Calculated properties

Within AMSET in r2SCAN, Ca₂HfGeO₆ (space group P2₁/c, No. 14) (temperature: 300, carriers: electrons, doping: 19) is found to have a μ_n at 300 K from AMSET of 54 cm² V⁻¹ s⁻¹, a thermoelectric power from AMSET for 10¹⁹ electrons/cm³ at 300 K of -248 uV/K and a peak n-type thermoelectric power factor S²σ at 300 K from AMSET of 15.7 μW/(cm K²).